First-principles data

According to PBEsol, the (010) surface of Cd$_{3}$ZnS$_{2}$Se$_{2}$ (space group Amm2, No. 38) (5.3 Å film) has a surface energy of 0.46 J/m².
According to PET-MAD-S 1.6 (machine-learned potential), the (010) surface of TaPt (space group Cmcm, No. 63) (10.4 Å film) has a surface energy of 2.56 J/m².
According to HSE06, the (001) surface of Co5Ni2 (space group C2/m) (10.8 Å film) (remark: doubtful: it includes the strain energy of another functional's geometry) has a surface energy of 2.02 J/m².
According to MS-PBEl, the (001) surface of YbAu$_{3}$ (space group Pmmn, No. 59) (15.6 Å film) (remark: doubtful: it includes the strain energy of another functional's geometry) has a surface energy of 0.85 J/m².
At the vdW-DF3-opt1 level, the (010) surface of CsSnFBr$_{2}$ (space group P2$_{1}$/m, No. 11) (10.9 Å film) (remark: doubtful: it includes the strain energy of another functional's geometry) shows a surface energy of 0.30 J/m².
At the HSE06 level, the (11$\bar{2}$0) surface of RuNi (space group P3m1, No. 156) (5.3 Å film) (remark: doubtful: it includes the strain energy of another functional's geometry) shows a surface energy of 1.92 J/m².
At the HSE06 level, the (110) surface of Ru$_{2}$NiAl$_{2}$ (space group I4mm, No. 107) (4.2 Å film) (remark: doubtful: it includes the strain energy of another functional's geometry) shows a surface energy of 2.13 J/m².
At the r2SCAN level, the (10-10) surface of CoNiGe (space group P-62m) (17.1 Å film) shows a surface energy of 1.29 J/m².
At the r2SCAN level, the (110) surface of YRhPdIn (space group F$\bar{4}$3m, No. 216) (9.4 Å film) shows a surface energy of 1.07 J/m².
According to optPBE-vdW, the (101) surface of CsCo$_{2}$P$_{2}$ (space group I4/mmm, No. 139) (14.1 Å film) (remark: doubtful: it includes the strain energy of another functional's geometry) has a surface energy of 1.00 J/m².
According to SOGGA, the (010) surface of CdZn$_{3}$S$_{2}$Se$_{2}$ (space group Cm, No. 8) (7.9 Å film) (remark: doubtful: it includes the strain energy of another functional's geometry) has a surface energy of 0.41 J/m².
According to HSE06, the (010) surface of ordered BaSe$_{0.5}$Te$_{0.5}$ (space group Pmmn, No. 59) (13.5 Å film) has a surface energy of 0.26 J/m².
At the PBEsol level, the (100) surface of KMoPO$_{5}$Cl (space group P4/nmm, No. 129) (9.7 Å film) shows a surface energy of 0.44 J/m².
According to optB86b-vdW, the (311) surface of L12 PdCu3 (space group Pm-3m) (6.6 Å film) (remark: doubtful: it includes the strain energy of another functional's geometry) has a surface energy of 1.93 J/m².
According to r2SCAN, the (11$\bar{2}$0) surface of BaSiF$_{6}$ (space group R$\bar{3}$m, No. 166) (3.6 Å film) has a surface energy of 0.36 J/m².
At the MACE-MPA-0 (machine-learned potential) level, the (100) surface of VW$_{2}$GeSi$_{5}$ (space group Fmm2, No. 42) (9.0 Å film) shows a surface energy of 1.77 J/m².
According to PBEsol, the (110) surface of MnNiN$_{2}$ (space group I$\bar{4}$2d, No. 122) (4.5 Å film) has a surface energy of 1.53 J/m².
According to r2SCAN+rVV10, the (110) surface of L10 NiFe (space group P4/mmm, No. 123) (3.5 Å film) (remark: doubtful: it includes the strain energy of another functional's geometry) has a surface energy of 2.75 J/m².
According to EAM (force field), the (0001) surface of Ta2Mo5 (space group R-3m) (6.4 Å film) has a surface energy of 2.56 J/m².
At the PBEsol level, the (101) surface of scheelite CaWO$_{4}$ (4.7 Å film) shows a surface energy of 0.50 J/m².
At the r2SCAN+SOC level, the (100) surface of AgAl (space group P4/mmm, No. 123) (10.0 Å film) (remark: doubtful: it includes the strain energy of another functional's geometry) shows a surface energy of 1.02 J/m².
At the HSEsol level, the (11$\bar{2}$0) surface of Sr$_{2}$NiGe (space group R3m, No. 160) (10.5 Å film) (remark: doubtful: it includes the strain energy of another functional's geometry) shows a surface energy of 0.73 J/m².
According to PBEsol, the (100) surface of VHfTaC$_{3}$ (space group I4mm, No. 107) (9.4 Å film) has a surface energy of 3.32 J/m².
According to HSE03, the (10$\bar{1}$0) surface of VNiGa (space group P6$_{3}$/mmc, No. 194) (10.7 Å film) (remark: doubtful: it includes the strain energy of another functional's geometry) has a surface energy of 2.10 J/m².